Formula, Theory, Shortest distance to an Rh atom at the most stable adsorption site [Å], Elevation above the unadsorbed surface's outermost atom at the energetically lowest site [Å], net atomic charge from Bader analysis at the most stable site [e], Adatom spin moment magnitude (Hirshfeld) at the preferred adsorption site [μ_B], Energy cost of moving from the fcc to the hcp hollow [eV]
a single Cu adatom on Rh(111) under 3% of biaxial compression, PBEsol, 2.47, 1.95, 0.20, 0.00, 0.028